Compound; Space group; Functional; Magnetic moment [μ_B/atom]
Hf₃FeCo₂Pt₆; C2/m, no. 12; r²SCAN; 0.34